Simulation summary

formula  symmetry  system  theory  electronic DOS in a window of about ±0.4 eV centered on the Fermi energy [states/eV per atom]
CaIrGa3  I4mm  neutral Ca-on-Ga antisite (8-fold site), 25-atom cell  optB88-vdW  0.465